Computed values

compound & symmetry & theory & calculated band gap [eV] \\
\hline
RbLi2InBrCl5 & P1 & DD-r2SCANH & 7.04 \\